Simulation summary

According to ωB97X-D3(BJ), gaseous MnCp(C2H4)(CO)2⁻ (doublet, in loosely held pieces, anion of: dicarbonyl(cyclopentadienyl)(ethylene)manganese) has a Hirshfeld charge on the Mn atom of -0.03 e and a Hirshfeld spin population on the Mn atom of 1.29. At the r²SCAN level, an additional F atom in a-W₃₆Si₁₄N₅₀ (in one cell, at the most stable site, with nearby atoms Si 1.64, W 2.22, N 2.58 Å away) (remark: a most stable site has a host atom moved to another place, and a lower one may have been missed; a learned potential made the glass) shows a Bader charge of F of -0.86 e, a rough partial volume of F of 9.1 Å³ and a largest displacement of a host atom (one of N) of 2.05 Å.